* (HF)₄(ClF) (space group P2₁, #4): r2SCAN+D4 magnetization M 0.00 μB per atom
* AcTe (space group Fm3̄m, #225): GGA-PBEsol magnetization M 0.00 μB per atom
* MgIn₂SnP₄ (space group P4̄2m, #111): r2SCAN+rVV10 magnetization M 0.00 μB per atom
* Zr₃O₄F₄ (space group Cmmm, #65): r2SCAN meta-GGA magnetization M 0.00 μB per atom
* wurtz-stannite Li₂CdGeO₄: r2SCAN meta-GGA magnetization M 0.00 μB per atom
* BaIn₈ (space group P4/mmm, #123): r2SCAN meta-GGA magnetization M 0.00 μB per atom
* NaPbBi (space group P-6m2): DFT-LDA magnetization M 0.00 μB per atom
* Li₂IrH₂ (space group I4/mmm, #139): r2SCAN meta-GGA magnetization M 0.00 μB per atom
* Sr7Ti9P4O16 (space group I4mm): r2SCAN meta-GGA magnetization M 0.00 μB per atom
* CsGeAs3O6 (space group R3): r2SCAN meta-GGA magnetization M 0.00 μB per atom
* HfSeI2 (space group C2/m): GGA-PBE magnetization M 0.00 μB per atom
* double perovskite Cs₂NaScCl₆: r2SCAN+rVV10 magnetization M 0.00 μB per atom
* RbBiS₂ (space group R3̄m, #166): r2SCAN+rVV10 magnetization M 0.00 μB per atom
* Zr3P (space group Pnma): r2SCAN meta-GGA magnetization M 0.00 μB per atom
* BaCdSnAs₂ (space group Cmc2₁, #36): r2SCAN+rVV10 magnetization M 0.00 μB per atom
* Ba₃MgTa₂O₉ (space group P3̄m1, #164): r2SCAN+rVV10 magnetization M 0.00 μB per atom
* demicheleite-(Cl) (BiSCl) (space group Pnma): rev-vdW-DF2 magnetization M 0.00 μB per atom
* Tl₇Se₈ (space group Fm3̄m, #225): r2SCAN meta-GGA magnetization M 0.00 μB per atom
* BaCrS₃ (space group P6₃/mmc, #194): r2SCAN meta-GGA (remark: the magnetic order is undecided) magnetization M 0.00 μB per atom
* Zn₄SbPI₂ (space group R3m, #160): r2SCAN+rVV10 magnetization M 0.00 μB per atom
* kesterite-type Cu₂ZnSiS₄: HSE06 hybrid DFT magnetization M 0.00 μB per atom
* KSnBr₂F (space group P2₁, #4): r2SCAN meta-GGA magnetization M 0.00 μB per atom
* LaNi₂Rh₂Sn (space group Cmmm, #65): r2SCAN meta-GGA magnetization M 0.00 μB per atom
* Nb2Pd3S8 (space group Pbam): r2SCAN meta-GGA magnetization M 0.00 μB per atom